magnesium indium fluoride Mg3In2F8 (C2/m) by r2SCAN+rVV10 shifted to the HSE06 gap → refractive index in the long-wavelength limit 1.67, optical dielectric constant 2.79, n(589 nm) 1.74, birefringence in the long-wavelength limit 0.140, Δn at 589 nm 0.195, Abbe value 13
TiNi6In intermetallic (P4/mmm) by r2SCAN (remark: metallic, and in good metals electrons carry most of the heat) → electronic contribution to the thermal conductivity at 300 K (Wiedemann–Franz law) 41 W/(m·K), Pugh ratio (K/G) 2.25, speed of longitudinal sound waves 5.86 km/s, vt 3.10 km/s, mean acoustic wave velocity 3.46 km/s, θ_Debye 451 K, lower limit of lattice thermal conductivity 1.3 W/(m·K)
NaAt (sodium astatide) (Fm-3m) by r2SCAN+rVV10 → electron effective mass 0.21 m0
lithium phosphide LiP7 (I41/acd) by r2SCAN → bulk modulus B 22 GPa
Cs8H3Br4Cl (R-3m) by r2SCAN+rVV10 → energy above the hull (EAH) 45 meV atom⁻¹, cohesive energy Ec 2.67 eV atom⁻¹, D_calc 3.62 g cm⁻³
Co4Rh intermetallic (I4/m) by r2SCAN (remark: metallic, and in good metals electrons carry most of the heat) → Pugh ratio (K/G) 2.17, speed of longitudinal sound waves 5.93 km/s, vt 3.16 km/s, mean acoustic wave velocity 3.54 km/s, θ_Debye 464 K, lower limit of lattice thermal conductivity 1.3 W/(m·K)
Y8As3PSe4 (R-3m) by r2SCAN → Y 4d PDOS per atom integrated over occupied states 2.0, As 4s PDOS per atom integrated over occupied states 1.5, centre of gravity of the occupied As 4s states with respect to the Fermi energy -11.50 eV, As 4p PDOS per atom integrated over occupied states 3.9, centre of gravity of the occupied As 4p states with respect to the Fermi energy -3.35 eV, P 3p PDOS per atom integrated over occupied states 4.0
sodium cerium tantalum oxide NaCe2TaO6 (P21/c) by r2SCAN+U shifted to the HSE06 gap → principal refractive index at 589 nm (axis inclined 17° to c) 1.96, refractive index along the b axis at 589 nm 2.00, n (λ = 589 nm, E at 17° to a) 2.01
Zr6CoBi2 intermetallic (P-62m) by r2SCAN → average volume per atom 22 Å³ per atom
LuTiO3 perovskite by HSE06 → calculated smallest valence-to-conduction band separation at the same k-point 2.35 eV
C2H4AgN5O5 (Cc) by r2SCAN+rVV10 → Pugh ratio (K/G) 2.94, speed of longitudinal sound waves 3.72 km/s, vt 1.80 km/s, mean acoustic wave velocity 2.02 km/s, θ_Debye 283 K, lower limit of lattice thermal conductivity 0.90 W/(m·K)
copper tin telluride CuSnTe2 (P2/m) by r2SCAN+rVV10 → bulk modulus B 42 GPa
BaTh(PO4)2 (C2/c) by r2SCAN → modulus of rigidity (G) 25.8 GPa, Young's modulus of elasticity 69.5 GPa, Poisson ratio (ν) 0.35, D_calc 5.71 g cm⁻³, inverse volume compressibility 73.9 GPa, A^U 2.1
manganese nickel silver nitride MnNi2AgN (P4/mmm) by r2SCAN → average Bader charge of Mn 1.07 e, average Bader charge of Ni 0.33 e, average Bader charge of Ag -0.35 e, average Bader charge of N -1.39 e
radium tantalum oxide RaTa6O16 (Amm2) by r2SCAN → EFG Vzz (Ra) -35.6 ×10²¹ V/m², ηQ(Ra) 0.60
beta-LiSn by r2SCAN → DOS at EF with SOC 0.24 per eV per atom
beta-nickel(II) pyrophosphate by r2SCAN+U shifted to the HSE06 gap → direct absorption onset at α = 1 μm⁻¹ 5.47 eV, calculated absorption onset energy minus bandgap 0.19 eV, direct absorption onset at α = 10 μm⁻¹ 5.80 eV, α at 589 nm (direct transitions only) 0.00 per μm, limiting efficiency of a 0.5-micrometre-thick solar cell based on the direct absorption spectrum 0.0 %
lanthanum scandium selenide La3ScSe6 (Pnnm) by r2SCAN+rVV10 → mean La Bader volume 21.4 Å³, mean Sc Bader volume 10.9 Å³, mean Se Bader volume 31.4 Å³
Na2SO4·8H2O (P-1) by r2SCAN+rVV10 → energy above the hull (EAH) 0.0 meV atom⁻¹, cohesive energy Ec 3.76 eV atom⁻¹, D_calc 1.85 g cm⁻³
Ba3Zr2S7 (Cmmm) by r2SCAN+rVV10 → electron effective mass along c 0.19 m0, electron mass parallel to the a-axis 0.21 m0
samarium palladium silicide SmPdSi (Pnma) by r2SCAN → ρλ along the worst axis 23.0 ×10⁻¹⁶ Ω m²
TlPuGe2Br8 (P-1) by r2SCAN+rVV10 shifted to the HSE06 gap → n (λ = 589 nm, E at 41° to a) 2.01, principal refractive index at 589 nm (axis inclined 14° to c) 2.09, index of refraction at 39° to the b-axis for a wavelength of 589 nm 2.13
tantalum iron boride Ta2FeB2 (Immm) by r2SCAN → calculated fundamental gap including spin–orbit effects 0.00 eV
Gd2Ti2O7 (gadolinium titanate) (C2/m) by r2SCAN → EFG Vzz (Gd) 12.7 ×10²¹ V/m², ηQ(Gd) 0.99, Gd quadrupolar coupling constant CQ (absolute value) 391 MHz, highest NQR transition frequency for Gd 225 MHz, EFG Vzz (Ti) 3.42 ×10²¹ V/m², ηQ(Ti) 0.35
MgZr4 intermetallic (I4/m) by r2SCAN → Zr 4d partial density of states at the Fermi level per eV per Zr atom 1.04
cadmium aluminum molybdenum oxide Cd4Al6MoO16 (I-43m) by HSE06 → calculated smallest valence-to-conduction band separation at the same k-point 4.89 eV, calculated fundamental gap including spin–orbit effects 4.75 eV
Y3RuIn2 (Cmmm) by r2SCAN → ε2^inter(3 eV) 16, ε2^inter(5 eV) 6.8
Sr2MgCu4Zn3 intermetallic (P-4m2) by r2SCAN → CIE L* 91, CIELAB a* (+ red, − green) -2, CIE 1976 b* coordinate 7, C* 7
strontium technetium bromide SrTcBr6 (C2/m) by r2SCAN+rVV10 → hole effective mass along the b axis 2.2 m0, hole mass along an axis tilted 2° from [10−1] 2.2 m0, hole mass along an axis tilted 7° from [101] 3.7 m0
Ti3CrMn4 intermetallic (P4/mmm) by r2SCAN → mean Ti Bader volume 10.5 Å³, mean Cr Bader volume 13.3 Å³, mean Mn Bader volume 16.4 Å³
CdI2-type vanadium diiodide (P-3m1) by HSE06 → calculated smallest valence-to-conduction band separation at the same k-point 3.80 eV, calculated fundamental gap including spin–orbit effects 3.67 eV
sodium calcium neptunium selenide Na3Ca2NpSe6 (C2/m) by r2SCAN+rVV10 → E_form -1.7 eV atom⁻¹